DFT results

When the reaction H2(g) + CH3* → H* + CH4(g) (exchange with a surface group; the molecule's H atom bonds to the surface group's C atom, and the rest of the molecule stays on the surface) at a surface In atom on otherwise clean InN(11-20) (a neighbouring N bears H, 1.40 nm² cell) is calculated with transition-state theory on rev-vdW-DF2//r2SCAN+rVV10 (remark: not checked against measurements), the base-10 logarithm of the per-site rate (s⁻¹, per free site) of barrier crossing from the gas at 1 Torr and 400 °C is -5.0, the base-10 logarithm of the per-site rate (s⁻¹, per free site) of barrier crossing from the gas at 1 Torr and 550 °C is -3.6 and the base-10 logarithm of the per-site rate (s⁻¹, per free site) of barrier crossing from the gas at 1 Torr and 700 °C is -2.5.

We ran DFT-PBEsol on Si diffusion along the Σ3(112)[1-10] symmetric tilt GB in fcc Cu (remark: the same calculation in r2SCAN missed its lab check) and found that its Em of the substitutional Si–Cu vacancy pair along [1-10] is 0.60 eV, its Em of the substitutional Si–Cu vacancy pair along [11-1] is 0.88 eV, its migration energy of the Si interstitial or interstitialcy along [1-10] is 0.48 eV and its migration energy of the Si interstitial or interstitialcy along [11-1] is 0.70 eV.

When an ordered monolayer of the phosphonic acid C18H39O3P (R-PO(OH)2 → RPO3* + H2, R = octadecyl) on pristine (111) facet of Au (grafting density 3.43 molecules/nm², 1 per simulation cell) is calculated with rev-vdW-DF2 (remark: this kind of calculation missed its lab check; such changes were mostly too negative; without the herringbone reconstruction), the work function shift ΔΦ on coating is -0.09 eV.

We ran r2SCAN+rVV10 on a free-standing (011) film of 8 cation layers cut from monoclinic (P21/c) HfO2 (with 3 × (O added as a peroxide) on each face per 37 Å² cell) (remark: not checked against measurements) and found that its effective coordination number (ECoN) of cation layer 1, counted from the surface (average of the two surfaces) is 7.3, its effective coordination number (ECoN) of cation layer 2, counted from the surface (average of the two surfaces) is 6.8, its effective coordination number (ECoN) of cation layer 3, counted from the surface (average of the two surfaces) is 6.8 and its effective coordination number (ECoN) of cation layer 4, counted from the surface (average of the two surfaces) is 6.8.

When the gas-phase protolysis Cu(P(CH3)3)(acac) + CH3OH → Cu(P(CH3)3)(CH3O) + Hacac (Hacac: acetylacetone (enol), acac: acetylacetonate) is calculated with PW6B95-D3(BJ)//ωB97X-D3(BJ) (remark: the same calculation in ωB97M-V missed its lab check on transition metals' reaction enthalpies), the enthalpy change of the reaction at 298 K is 83.1 kJ/mol.

When the reaction IrO(MeCp)* → IrO* + (MeCp)* on Ir(100) is calculated with RPBE//rev-vdW-DF2 (remark: an adsorbate's ring lies on the surface, and has nearly left its metal), the forward activation barrier from the adsorbed reactant is 0.24 eV.

When Mn in place of Ti paired with a vacancy of O at the head-to-tail 90° domain wall on (101) in tetragonal PbTiO3 (q = 0, (0.5, 0.5, 0.5) + (0.5, 0.5, 0) in non-polar parent-cell units, 89 Å² of wall per defect) is calculated with HSE06 on r2SCAN+rVV10 geometries (remark: not checked against measurements), the defect–domain-wall binding energy (positive = attractive) is 0.354 eV and the absolute difference in defect energy between the two domains is 0.051 eV.

We ran r2SCAN+rVV10 on the etch step (*N)3SiF + CF4(g) → (*N)2SiF2 + *N(CF3) (CF4 breaking the Si-N back bond) on amorphous Si3N4 with 4.3 F and 4.3 NH per nm² (at the Si that starts bonded to F at 1.58, N at 1.73, N at 1.77 and N at 1.80 Å, whose 1.73 Å bond breaks, 1.16 nm² cell) (remark: not checked against measurements; one patch of a glass that a learned potential made; one site of one small amorphous model; the surface is metastable, as it has a lower form) and found that its reactant adsorption energy (negative if bound) is -0.31 eV and its reaction energy from separated reactants to product at the most favorable site found is -0.99 eV.

When a Zn vacancy defect in zinc-blende ZnS (net magnetization 1 μB (q = -1), 0 μB (q = -2)) is calculated with DD-r2SCAN (remark: one charge is never the lowest (negative U)), the (−1/−2) defect level above the top of the valence band is 1.11 eV and the (−1/−2) defect level below the bottom of the conduction band is 2.83 eV.

When the reaction Mo(PhEt)2* → Mo(PhEt)* + PhEt* on Mo(110) precovered with 9.1 CO per nm² (1.75 nm² cell, PhEt: ethylbenzene) is calculated with harmonic transition-state theory on r2SCAN+rVV10//rev-vdW-DF2 (remark: the same calculation in rev-vdW-DF2 missed its lab check on clean surfaces' barriers; includes a transfer of charge that depends on the cell, and is probably overstated; the path may rise further; only an estimate, as no saddle converged; may be too fast, as any rise to the separated fragments isn't counted), the base-10 logarithm of the forward reaction rate constant in s⁻¹ at 200 °C is 2.1, the base-10 logarithm of the forward reaction rate constant in s⁻¹ at 300 °C is 3.6 and the base-10 logarithm of the forward reaction rate constant in s⁻¹ at 400 °C is 4.7.

We ran optB86b-vdW on r2SCAN geometries on vacancy-mediated vanadium diffusion in molybdenum hemicarbide (No. 60) (substituting for Mo, with an Mo vacancy partner, cell setting a < c < b) (remark: not checked against measurements; a structure wasn't relaxed in its final electronic state) and found that its vacancy–solute binding energy, positive for attraction is -0.01 eV.

We ran rev-vdW-DF2 on Al(acac)Cl2 adsorbed on Al-terminated NiAl(100) (acac: acetylacetonate) (remark: this method missed its lab check; an adsorbate has partly split) and found that its Ead (negative = bound) is -3.55 eV and its energy of formation from Al(s), CH4(g), H2O(g), HCl(g) and H2(g) is -2.46 eV.